Computed values

amorphous InGaZnO4, O atom (neighbours Zn at 1.93 Å (which has 4 O), Zn at 1.93 Å (4 O), Ga at 1.97 Å (5 O), In at 2.34 Å (6 O); 2.74 Å from the defect) at interstitial H (charge 0; as H on metal; nearest metals Zn at 1.8 Å, Zn at 2.3 Å, In at 3.2 Å, Ga at 3.2 Å and In at 3.3 Å)
functional: LAK on r2SCAN geometries
remark: a learned potential made the glass; the structure isn't a minimum in HSE06; this form is never the stable one in HSE06
oxygen-17 isotropic hyperfine coupling (HFC): -16.4 MHz
¹⁷O HFC tensor principal value of least magnitude: -8.0 MHz
¹⁷O hyperfine principal value (intermediate in magnitude): -8.1 MHz
principal ¹⁷O hyperfine coupling constant of largest magnitude: -33.0 MHz

non-crystalline Ga-Zn oxide of metal composition Ga:Zn = 1:2, O atom (neighbours Zn at 1.83 Å (which has 3 O), Zn at 1.87 Å (4 O), Zn at 1.90 Å (3 O); 3.05 Å from the defect) at an O vacancy (charge +1; the missing O was bonded to 1 Ga and 3 Zn; nearest metals Zn at 1.6 Å, Zn at 1.9 Å, Zn at 2.2 Å, Ga at 3.2 Å and Zn at 3.2 Å)
functional: HSE06 on r2SCAN geometries
remark: not checked against measurements; a learned potential made the glass; this form is never the stable one in HSE06
oxygen-17 isotropic hyperfine coupling (HFC): -69.4 MHz
¹⁷O HFC tensor principal value of least magnitude: -58.5 MHz
¹⁷O hyperfine principal value (intermediate in magnitude): -59.1 MHz
principal ¹⁷O hyperfine coupling constant of largest magnitude: -90.6 MHz

amorphous oxide with a metal composition of In:Ga:Zn = 1:3:6, O atom (neighbours Ga at 1.78 Å (which has 3 O), Ga at 1.85 Å (4 O), Zn at 2.10 Å (5 O); 3.04 Å from the defect) at an O vacancy (charge +1; the missing O was bonded to 1 Ga and 3 Zn; nearest metals Ga at 1.8 Å, Zn at 1.9 Å, Zn at 2.1 Å, Zn at 2.6 Å and Ga at 3.1 Å)
functional: DFT-r2SCAN
remark: not checked against measurements; a learned potential made the glass; this form is never the stable one in HSE06
oxygen-17 isotropic hyperfine coupling (HFC): -25.0 MHz
¹⁷O HFC tensor principal value of least magnitude: -15.3 MHz
¹⁷O hyperfine principal value (intermediate in magnitude): -15.5 MHz
principal ¹⁷O hyperfine coupling constant of largest magnitude: -44.3 MHz

non-crystalline Ga-Zn oxide of metal composition Ga:Zn = 1:1, O atom (neighbours Ga at 1.87 Å (which has 4 O), Ga at 1.88 Å (4 O), Zn at 2.00 Å (3 O); 3.35 Å from the defect) at an O vacancy holding one H (charge 0; as H on metal; the missing O was bonded to 2 Ga and 1 Zn; nearest metals Ga at 1.8 Å, Zn at 2.0 Å, Ga at 2.9 Å, Zn at 3.0 Å and Zn at 3.1 Å)
functional: LAK on r2SCAN geometries
remark: not checked against measurements; a learned potential made the glass; this form is never the stable one in HSE06
oxygen-17 isotropic hyperfine coupling (HFC): -65.3 MHz
¹⁷O HFC tensor principal value of least magnitude: -55.7 MHz
¹⁷O hyperfine principal value (intermediate in magnitude): -55.8 MHz
principal ¹⁷O hyperfine coupling constant of largest magnitude: -84.2 MHz

amorphous Ga2O3, O atom (neighbours Ga at 1.82 Å (which has 4 O), Ga at 1.82 Å (4 O); H at 1.94 Å; 1.94 Å from the defect) with the most spin in its sphere at interstitial H (charge 0; as H on metal; nearest metals Ga at 1.8 Å, Ga at 2.5 Å, Ga at 2.5 Å, Ga at 2.8 Å and Ga at 3.0 Å)
functional: LAK on r2SCAN geometries
remark: a learned potential made the glass; this form is never the stable one in HSE06
oxygen-17 isotropic hyperfine coupling (HFC): -83.0 MHz
¹⁷O HFC tensor principal value of least magnitude: -23.0 MHz
¹⁷O hyperfine principal value (intermediate in magnitude): -24.0 MHz
principal ¹⁷O hyperfine coupling constant of largest magnitude: -201 MHz